Calculated properties

Crystal & Symmetry & System & Functional & D(E) averaged from about 0.2 eV below to about 0.2 eV above E$_{F}$ [states/eV per atom] & Spin polarization near E$_{F}$ [%] & Maximum site-projected spin moment [Bohr magnetons] \\
\hline
Co1 Nb8 & I4/mmm & (100) slab, t$_{film}$ = 4.8 Å & HISS & 0.511 & 9.39 & 1.898 \\